DFT results

Fe2Pd3 (Cmcm) by r2SCAN with spin-orbit coupling, self-consistent → self-consistent r2SCAN magnetocrystalline anisotropy constant K 0.68 MJ/m³, MCA energy per magnetic atom calculated self-consistently with r²SCAN 0.151 meV
rhombohedral WNi3P5 (R3m, #160) by r2SCAN+rVV10 → volume 13.5 Å³ per atom